First-principles data

Formula  Space group  System  Theory  Remark  Result
hexagonal HfTi2B6  P6/mmm  keeping the HfZr2B6 lattice  DFT-HSE06  -  calculated E_gap 0.00 eV
rhombohedral CaLaPTe  R3m  -  DFT-r2SCAN  -  hole effective mass mh* harmonically averaged over directions 0.412 m₀; Hill-averaged shear modulus GH 33.70 GPa; Young's modulus E in the Hill approximation 83.61 GPa; elastic constant C11 99.58 GPa; elastic constant C12 29.82 GPa
cubic Ni2AgSb  Fm-3m  keeping the Ni2CuSb lattice  DFT-r2SCAN  -  calculated E_gap 0.00 eV
tetragonal MgMoIr2  P4/mmm  -  DFT-PBEsol  -  DOS within ~0.2 eV of EF 0.593 states/eV per atom; average Fermi velocity 5.703 10⁵ m/s; Hill-averaged shear modulus GH 121.3 GPa; Young's modulus E in the Hill approximation 304.6 GPa; elastic constant C11 434.1 GPa; elastic constant C12 81.42 GPa
orthorhombic AgCu3Al4  Cmmm  -  DFT-HSE06  -  calculated E_gap 0.00 eV
tetragonal Mg6CdZnTe8  P4/mmm  -  BLYP  doubtful: it includes the strain energy of another functional's geometry  enthalpy of formation -0.70 eV per atom
VCoSi  F-43m  +0.8% biaxial strain in the (001) plane  DFT-r2SCAN  without LO-TO splitting  highest optical phonon frequency at Γ 373 cm^-1
hexagonal CePdP  P63/mmc  -  DFT-PBEsol  -  DOS within ~0.2 eV of EF 2.697 states/eV per atom; DOS spin polarization near EF 75.44 %; maximum spin magnetic moment on a single atom 0.738 Bohr magnetons